O8Si3Zr in R3m
functional: WC
atomic volume: 20.2 Å³ per atom